detailed balance with unit sticking on rev-vdW-DF2 gives the CH3CH2OH/Ir(111) adsorption system (remark: this method missed its lab check on binding energies) a common logarithm of the desorption rate coefficient k_des in s⁻¹ at 200 °C of 8.8, a common logarithm of the desorption rate coefficient k_des in s⁻¹ at 300 °C of 10.1 and a common logarithm of the desorption rate coefficient k_des in s⁻¹ at 400 °C of 11.0.

LAK on r²SCAN geometries gives an O atom (bonded to 3 Ga; 2.43 Å from the defect) at interstitial H (charge -1; as H on metal; nearest metals Ga at 1.7 Å, Ga at 1.8 Å, Ga at 2.6 Å, Ga at 3.2 Å and Ga at 3.4 Å) in amorphous Ga2O3 (remark: such values missed their lab check; a learned potential made the glass; usually not the lowest form at this charge) an electric quadrupole coupling constant C_Q of the O-17 nucleus of 5.59 MHz.

rev-vdW-DF2 predicts that MoOCl3 adsorbed on Si-terminated Mo3Si(110) has a change in zero-point vibrational energy (ZPVE) upon adsorption of 0.03 eV, a q_ads (Bader) of -2.11 e, an adsorption-induced work function change at a coverage of one adsorbate per 1.35 nm² of 0.53 eV and a highest harmonic vibrational frequency of the adsorbate of 574 cm⁻¹.

HSE06 on r²SCAN geometries gives an O atom (bonded to 1 In, 1 Ga and 1 Zn; 3.84 Å from the defect) at interstitial H (charge +1; as a hydroxyl; nearest metals Ga at 2.4 Å, Zn at 2.6 Å, In at 2.6 Å, Ga at 3.1 Å and Ga at 3.5 Å) in amorphous In-Ga-Zn-O (In:Ga:Zn = 1:1:4) (remark: such values missed their lab check; a learned potential made the glass) an electric quadrupole coupling constant C_Q of the O-17 nucleus of 5.48 MHz.